DFT results

| compound | system | theory | remark | energy relative to 0.75 rutile TiO2 + 0.125 corundum Al2O3 [meV per formula unit] |
|---|---|---|---|---|
| rutile TiO2 supercell (16 formula units) containing 2 oxygen vacancies and 4 Al substituting for Ti | most favorable arrangement found, no external stress | DFT (PBEsol) | not checked against measurements | 146.0 |